DFT results

According to DFT-r2SCAN, Ca2IrO4 [Cmce] (at 8 GPa) has an extinction coefficient at 589 nm of 0.020, a refractive index at 193 nm of 2.258 and an extinction coefficient at 193 nm of 0.877. According to MGGAC, tetragonal SbSO [I4/mmm, tetragonal] (at a pressure of 4 GPa) has a calculated band gap of 0.00 eV. According to PBEsol+SOC, orthorhombic Ni5Si [Cmmm, orthorhombic] (magnetic ordering: ferromagnetic) has a net moment of 0.09 μB per atom. According to MACE-MPA-0 (machine-learned potential), Hf2Re3Fe [R-3m] has a shear modulus (Hill average) of 84.36 GPa, a Young's modulus (Hill average) of 226.0 GPa, an elastic constant C11 of 399.1 GPa, an elastic constant C12 of 215.6 GPa, an elastic constant C13 of 150.5 GPa and an elastic constant C33 of 315.6 GPa. At the DFT-HSE06 level, rhombohedral SbGa4PAs4 [R3m, rhombohedral] shows a calculated band gap of 0.00 eV. At the DFT (LDA) level, fcc argon (at a pressure of 2 GPa) (remark: doubtful) shows a hole mass (harmonic mean over directions) of 1.454 m_e. According to rVV10, Fe3SiTe2 [P63/mmc] (remark: without LO-TO splitting) has a top optical phonon of 392 cm⁻¹. At the PBEsol+DMFT level, orthorhombic TiAlO3 [Pnma, orthorhombic] ((001) biaxial strain, ε = +3%) shows a largest lasting moment of a d shell in the paramagnet of 0.970 μB and a largest instantaneous moment of a d shell of 1.313 μB.